{"formula": "3C-SiC", "sg": "F-43m", "case": "As on Si's site, charge +1, no free-carrier scattering, 1e20 defects/cm³", "xc": "HSE06 (partly with r2SCAN force constants) + T-matrix and Boltzmann transport", "remark": "the same calculation in r2SCAN missed its lab check on dopants that give free carriers; the defect's scattering is probably a little low; may not be converged in the phonon mesh", "lattice thermal conductivity at 300 K (free paths limited by boundaries to 20 nm) [W/(m K)]": 32.1, "lattice thermal conductivity at 300 K (free paths limited by boundaries to 100 nm) [W/(m K)]": 73.9, "lattice thermal conductivity at 300 K (free paths limited by boundaries to 1000 nm) [W/(m K)]": 134}
{"formula": "β-Ga2O3", "sg": "C2/m, monoclinic", "case": "hydrogen interstitial (H_i), charge state +1, free-carrier scattering neglected, defect concentration 1 × 10²⁰ cm⁻³, directionally averaged", "xc": "HSE06 (partly with r2SCAN force constants) + T-matrix and Boltzmann transport", "remark": "the same calculation in r2SCAN missed its lab check on dopants that give free carriers; the defect's scattering is probably a little low", "lattice thermal conductivity at 300 K (with only the defect's force-constant change, as if it had no mass) [W/(m K)]": 15.4}
{"formula": "GaN", "case": "substitutional nickel on the gallium site (NiGa), 1×10^20 uncharged defects per cm³, each with 3 unpaired electrons, mean over directions", "xc": "PBEsol (partly with r2SCAN force constants) + T-matrix and Boltzmann transport", "remark": "the same calculation in r2SCAN missed its lab check; leaves out scattering by the defect's spin or reorientation", "lattice thermal conductivity at 300 K (free paths limited by boundaries to 20 nm) [W/(m K)]": 19.3, "lattice thermal conductivity at 300 K (free paths limited by boundaries to 100 nm) [W/(m K)]": 51.6, "lattice thermal conductivity at 300 K (free paths limited by boundaries to 1000 nm) [W/(m K)]": 117}
{"formula": "m-HfO2", "case": "hydrogen interstitial (H_i), charge state +1, free-carrier scattering neglected, defect concentration 1 × 10²⁰ cm⁻³, directionally averaged", "xc": "HSE06 (partly with r2SCAN force constants) + T-matrix and Boltzmann transport", "remark": "the same calculation in r2SCAN missed its lab check on dopants that give free carriers; the defect's scattering is probably a little low; the host's anharmonic force constants fit less well than usual", "lattice thermal conductivity at 300 K (with only the defect's force-constant change, as if it had no mass) [W/(m K)]": 12.5}
{"formula": "beta-Si3N4", "sg": "P63/m, hexagonal", "case": "substitutional gold on the silicon site (AuSi), q = -3, Au relaxed off-site, no electron–phonon scattering, defect density 1e20 cm⁻³, isotropic average", "xc": "r2SCAN + T-matrix and Boltzmann transport", "remark": "this method missed its lab check on dopants that give free carriers; the defect's scattering is probably a little low; this method makes the pure crystal's conductivity far too high", "lattice thermal conductivity at 300 K (free paths limited by boundaries to 20 nm) [W/(m K)]": 14.1, "lattice thermal conductivity at 300 K (free paths limited by boundaries to 100 nm) [W/(m K)]": 21.9, "lattice thermal conductivity at 300 K (free paths limited by boundaries to 1000 nm) [W/(m K)]": 27.8}
{"formula": "alpha-Al2O3", "case": "substitutional silicon on the aluminum site (SiAl), charge state +1, free-carrier scattering neglected, defect concentration 1 × 10²⁰ cm⁻³, directionally averaged", "xc": "r2SCAN + T-matrix and Boltzmann transport", "remark": "this method missed its lab check on dopants that give free carriers; the defect's scattering is probably a little low", "lattice thermal conductivity at 300 K (free paths limited by boundaries to 20 nm) [W/(m K)]": 12.7, "lattice thermal conductivity at 300 K (free paths limited by boundaries to 100 nm) [W/(m K)]": 21.6, "lattice thermal conductivity at 300 K (free paths limited by boundaries to 1000 nm) [W/(m K)]": 32.2}
{"formula": "ZnInGaO4", "sg": "R3m, rhombohedral", "case": "substitutional boron on the gallium site (BGa), ordered structure, charge state +2, off-center B, free-carrier scattering neglected, directionally averaged", "xc": "r2SCAN + T-matrix and Boltzmann transport", "remark": "this method missed its lab check on dopants that give free carriers; the defect's scattering is probably a little low; the real, disordered material conducts heat much less well", "lattice thermal conductivity at 300 K (1e17 defects/cm³) [W/(m K)]": 24.7, "lattice thermal conductivity at 300 K (1e18 defects/cm³) [W/(m K)]": 24.6, "lattice thermal conductivity at 300 K (1e19 defects/cm³) [W/(m K)]": 23.0, "lattice thermal conductivity at 300 K (1e20 defects/cm³) [W/(m K)]": 16.4, "lattice thermal conductivity at 300 K (1e21 defects/cm³) [W/(m K)]": 7.52}
{"formula": "AlN", "case": "substitutional phosphorus on the aluminum site (PAl), q = -2, P relaxed off-site, no electron–phonon scattering, defect density 1e20 cm⁻³, isotropic average", "xc": "HSE06 (partly with r2SCAN force constants) + T-matrix and Boltzmann transport", "remark": "the same calculation in r2SCAN missed its lab check on dopants that give free carriers; the defect's scattering is probably a little low", "lattice thermal conductivity at 300 K (with only the defect's force-constant change) [W/(m K)]": 98.2}
{"formula": "GaAs", "case": "substitutional phosphorus on the arsenic site (PAs), electrically neutral, 1x10^20 defects/cc", "xc": "PBEsol (partly with r2SCAN force constants) + T-matrix and Boltzmann transport", "remark": "the same calculation in r2SCAN missed its lab check", "lattice thermal conductivity at 300 K (with only the defect's mass change) [W/(m K)]": 33.1, "lattice thermal conductivity at 300 K (with only the defect's force-constant change) [W/(m K)]": 35.3}
{"formula": "cubic diamond (C)", "case": "arsenic at a substitutional site (AsC), defects of charge +1 at 1 × 10²⁰ cm⁻³, no scattering by free electrons or holes", "xc": "PBEsol (partly with r2SCAN force constants) + T-matrix and Boltzmann transport", "remark": "the same calculation in r2SCAN missed its lab check on dopants that give free carriers; from a small supercell, whose images affect the defect strongly", "lattice thermal conductivity at 300 K (with only the defect's mass change) [W/(m K)]": 602, "lattice thermal conductivity at 300 K (with only the defect's force-constant change) [W/(m K)]": 1290}
{"formula": "MgO", "case": "substitutional fluorine on the oxygen site (FO), defects of charge +1 at 1 × 10²⁰ cm⁻³, no scattering by free electrons or holes", "xc": "HSE06 (partly with r2SCAN force constants) + T-matrix and Boltzmann transport", "remark": "the same calculation in r2SCAN missed its lab check on dopants that give free carriers; the defect's scattering is probably a little low", "lattice thermal conductivity at 300 K (with only the defect's force-constant change) [W/(m K)]": 50.2}